DFT results

hydroxylated m-HfO2(001) at a bridging OH coverage of 7.6 nm⁻², surface Hf atom (bonded to 6 O, and to N of the adsorbate; 0.9 Å below the adsorbate-free surface's top heavy atom) beside the adsorbed product of the step O-H* + O-Hf(NEtMe)3* → (O)2Hf(NEtMe)2* + HNEtMe (earlier: Hf(NEtMe)4 binds at O-H and loses NEtMe as HNEtMe), at a coverage of 0.95/nm²
functional: PBEsol ΔSCF on r2SCAN+rVV10 geometries
remark: its lab check passed, but had no case like this; its calibration, in a metal, may not carry over; the product may have lower forms; less sure for a transition metal in a compound
Hf 4f7/2 core-electron binding energy (CEBE) from the adsorbate-free substrate's vacuum level on a scale anchored to one measured line: 20.94 eV